Calculated properties

We ran r²SCAN on β-Ga2O3 (C2/m) containing Sn_Ga defects at 9.5×10²⁰ cm⁻³ (2.5% of all Ga sites) (neutral dopant in a periodic supercell, site coordinated by 6 O, undoped r2SCAN lattice parameters, without SOC) (remark: the same calculation in HSE06 missed its lab check) and found that its optical effective mass along a (undoped host with as many electrons in rigid bands) is 0.436 m_e, its optical effective mass along b (undoped host with as many electrons in rigid bands) is 0.424 m_e and its optical effective mass normal to a and b (undoped host with as many electrons in rigid bands) is 0.417 m_e.